Simulation summary

Task: estimate the GGA-PBEsol result for Rb2KAlF6 (space group P-3m1, no. 164).
Answer: elastic stiffness coefficient c33 53.42 GPa, elastic stiffness coefficient c44 5.91 GPa, Poisson's ratio (Voigt–Reuss–Hill average) 0.220, longitudinal sound speed in the polycrystalline material 3.062 km s⁻¹, transverse sound velocity vt of the polycrystalline aggregate 1.835 km s⁻¹ and ΘD (elastic) 220.8 K

Task: estimate the PET-OMat-S (machine-learned potential) result for SrRu2GeAs (space group I4mm, no. 107) (under biaxial strain of +1% in the (001) plane).
Answer: strain energy per atom 2.753 meV/atom and average in-plane stress (tensile positive) 2.216 GPa

Task: estimate the r²SCAN result for InAlN2 (space group R-3m) (+3.6% biaxial strain in the (0001) plane).
Answer: wavenumber of the lowest-lying optical phonon at the Brillouin zone centre (negative if imaginary) 171.5 cm^-1

Q: What does r²SCAN give for vacancy-ordered double perovskite Rb2SnCl6 (uniaxial strain ε = -1% along [001])?
A: The density is 3.175 g cm⁻³, the mean nearest-neighbour (NN) spacing is 2.701 Å, the min. Sn–1NN distance is 2.444 Å, the longest Sn bond length in the first coordination shell is 2.450 Å and the average Poisson strain is 0.328 %.

Task: estimate the GGA-PBEsol result for ordered Mg0.5Cd0.25Zn0.25Te (space group Cm, no. 8) (under uniaxial strain of +1.5% in the [010] direction, other dimensions fixed).
Answer: strain energy per atom 1.324 meV/atom and uniaxial tensile stress (negative in compression) 0.871 GPa

Task: estimate the r²SCAN result for ordered Sc0.2Ga0.4Al0.4N (space group R3m, no. 160) (+1% biaxial strain in (0001), no Poisson relaxation).
Answer: theoretical energy band gap 2.93 eV

Task: estimate the r²SCAN+D3(BJ)-ATM result for ScNbO4 (space group F-43m, no. 216) (keeping the AlNbO4 lattice) (remark: without LO-TO splitting).
Answer: highest phonon wavenumber at q = 0 (without LO–TO splitting) 1244 cm^-1

Q: What does HSE give for WH (space group P6_3/mmc, no. 194) (-4.5% biaxial strain in (0001), no Poisson relaxation) (remark: without LO-TO splitting)?
A: The highest phonon wavenumber at q = 0 (without LO–TO splitting) is 1232 cm^-1.